Hf3UN4 (Pm-3m) | LDA | volume 11.8 A^3/atom